Computed values

Crystal  Symmetry  Theory  Lightness in the CIE L*a*b* color space  CIELAB a*  CIELAB b*  CIELAB chroma C*
La6SbS5  C2/m, #12  r2SCAN+rVV10  47  1  -18  18